HSE run on Be2Ru (10-10) surface (P6_3/mmc, #194), slab thickness = 7.5 Å (remark: doubtful: it includes the strain energy of another functional's geometry) finished: γ_surf = 3.08 J/m²
r²SCAN run on Sr2YS3 (10-10) surface (P-3m1, #164), slab thickness = 10.5 Å finished: γ_surf = 0.94 J/m²